When the reaction SiH2I2(g) → SiH2I* + I* (dissociative adsorption) at two neighbouring rebonded atoms at a step's foot (bare Si and bare Si) on otherwise H-covered Si(001)-2×1 with rebonded SB steps (4.73 nm² cell) is calculated with r2SCAN+rVV10, the change in activation energy on including ZPE, with the adsorbed state as the initial state is 0.00 eV, the ZPE(TS) − ZPE(separated reactants) is -0.01 eV, the zero-point correction to E_ads before reaction is -0.01 eV and the ΔE_ZPE of the product state, referenced to the separated reactants is 0.02 eV. When the reaction SiH4(g) → SiH3* + H* (dissociative adsorption; SiH3 goes to the Al adatom and H to the N rest atom) at an adatom and the nearest rest atom (bare Al and bare N) on clean AlN(000-1)-(2×2) with Al adatoms (cell cross-section 1.00 nm² parallel to the surface) is calculated with r2SCAN+rVV10, the change in activation energy on including ZPE, with the adsorbed state as the initial state is -0.10 eV, the ZPE(TS) − ZPE(separated reactants) is -0.04 eV, the zero-point correction to E_ads before reaction is 0.07 eV and the ΔE_ZPE of the product state, referenced to the separated reactants is 0.11 eV.